HISS run on threefold-coordinated Si with two C and one N neighbours and an unpaired dangling bond, near the nitrided SiO2/4H-SiC(11-20) interface, 0.6 Å into the 4H-SiC from interface 1, total charge 0, reaction: Si• + H2O → Si-OH + H (remark: one path at one site in one model; the bonds that change differ from those named; not checked against measurements) finished: energy of the transition state with respect to the neutral dangling bond plus free H₂O = 1.03 eV, EFS relative to neutral DB + H₂O(g) = -0.13 eV